orthorhombic KAs (P212121) was studied in DFT (PBEsol), where its ΔH_f equals -0.44 eV per atom. Measurements on KAs (P212121) find a formation enthalpy of -102.9 kJ/mol (298 K).
Within DFT (r2SCAN), the (10-10) surface of RhAl6Ge2 (P-62m) (17.5 Å film) is found to have a work function Φ of 3.87 eV.
A neutral Au vacancy (14-fold site) in CaAu6Ge2 (P4/mmm) (36-atom cell, from the pure elements) was studied in DFT (PBEsol), where its formation enthalpy equals 0.68 eV.
tetragonal RhPt2Zn (I4/mmm) was studied in DFT (PBEsol), where its ΔH_f equals -0.24 eV per atom.
Within DFT (PBEsol), the (110) facet of orthorhombic CaNiGa2 (Cmcm) (3.7 Å film) is found to have a surface energy of 1.21 J m-2.
monoclinic Au2HgSiSTe3 (Cm) was studied in DFT (PBEsol), where its average distance from Te to its 4 nearest neighbors equals 2.723 Å.
Within DFT (PBEsol), the (10-10) facet of rhombohedral Pd2NiAu (R-3m) (4.0 Å film) is found to have a work function Φ of 5.15 eV.
Within DD-PBE0, trigonal Hf4SnS7Se3 (P3m1) is found to have a theoretical largest energy gap near the Fermi level of 1.228 eV and a theoretical energy separation between the highest filled and lowest empty states of 1.228 eV.